r²SCAN gives the (100) surface plane of Co4Ni5 (I4/mmm, #139) (t_film = 7.4 Å) an average nearest-neighbor distance ⟨dNN⟩ of 2.376 Å, a geometric slab thickness excluding atomic radii of 6.011 Å and a minimum interatomic distance of 2.307 Å. SOGGA predicts that CaYPd4In2 (P-6m2, #187) has an average DOS within approximately ±0.4 eV of the Fermi level of 0.510 states/eV per atom. PBEsol gives the (010) surface plane of thallium manganese chloride (Pnma, #62) (t_film = 3.8 Å) a highest spin moment of any atom of 4.242 μ_B. PBEsol gives V_{N}× (next to 3 Mo and 3 Nb) in Nb3MoN4 (P-6m2, #187) (32 atoms per supercell, pure elements as reference) a formation energy of 1.35 eV.